Simulation summary

We ran HSE06 on BTe in P63/mmc and found that its computed E_g^dir is 3.10 eV.
We ran r2SCAN on IrBa4O7 in P-1 and found that its max. atomic moment is 1.16 μB, its μ_0M_s is 0.00 T and its ferromagnetic stabilization energy relative to the lowest competing magnetic order is -19 meV per magnetic atom.
When Sn3TiGe4O12 in R-3 is calculated with r2SCAN, the E_form is -1.86 eV/atom.
When Be2SeS in P3m1 is calculated with HSE06, the computed E_g^dir is 4.84 eV, the computed band-gap energy (incl. SOC) is 3.76 eV, the D_calc is 3.42 g/cm^3 and the energy relative to competing phases is 25 meV per atom.
When HgCd(OH)2F2 in P21 is calculated with HSE06+D3, the computed E_g^dir is 2.97 eV, the computed band-gap energy (incl. SOC) is 2.62 eV, the D_calc is 6.79 g/cm^3 and the energy relative to competing phases is 12 meV per atom.
When RhSbS3 in Pnma is calculated with HSE06+D3, the magnetization M is 0.00 μB/atom.
We ran r²SCAN+rVV10 on TiSe3 (titanium triselenide) in P21/m and found that its volume is 21.8 Å³/atom.
When AlMg2BiO6 in R3 (ion: Cu, by: interstitial, directions: 1) is calculated with a learned potential (on structures that it relaxed and DFT didn't), the E_m (Cu_i, lowest-barrier path, MLIP) is 0.99 eV.
We ran r²SCAN+rVV10 on In2Tl2SeS3 in Fmm2 and found that its volume is 26.0 Å³/atom.
When GeSeS in P-1 is calculated with r²SCAN+D4, the volume is 26.4 Å³/atom.
When Au2Ta3C in P3m1 is calculated with r2SCAN, the computed E_gap is 0.00 eV.
We ran r²SCAN+rVV10 on K4SiSeS3 in P-43n and found that its E_ST (hole) is 0.54 eV and its depth of the in-gap state of the self-trapped hole is 1.35 eV.
We ran r2SCAN on AlFe4Mn in Pmma and found that its E_form is -0.09 eV/atom.
When WNiBiNaO6 in P21 is calculated with HSE06, the magnetization M is 0.00 μB/atom.
In experiments on MgCr2O4 (Fd-3m), the density is 4.43 g/cm³ (spinel, calculated X-ray density). When MgCr2O4 in Fd-3m is calculated with r²SCAN+U, the D_calc is 4.39 g/cm^3 and the energy relative to competing phases is -54 meV per atom.
When Au2Ca3C16 in P6/mmm is calculated with r2SCAN, the magnetization M is 0.00 μB/atom.
When the (0001) surface of InTa3Se6 in P-62m is calculated with r²SCAN+rVV10, the surface energy is 0.20 J/m².
When Cu7V10Mg in Amm2 is calculated with r2SCAN, the magnetization M is 0.01 μB/atom.
When Sn6Cu3Ir8Zr7Sc3Li4Sb4 in Pm is calculated with r2SCAN, the E_form is -0.83 eV/atom.
When 6H-SrMnO3 in P63/mmc is calculated with HSE06, the magnetization M is 0.00 μB/atom.
When V3O7 (trivanadium heptaoxide) in P4/nmm is calculated with r2SCAN, the K_0 is 178 GPa.
We ran r²SCAN+rVV10 on a (010)-oriented surface of Mg3YCaLiN4 in Pc and found that its surface energy is 1.68 J/m².
When a (01-15)-oriented surface of ZnPt14Ge in R3m is calculated with r2SCAN, the surface energy is 1.69 J/m².
When the (010) surface of Li4ZnWO6 in C2/m is calculated with r2SCAN, the ionization potential is 5.39 eV.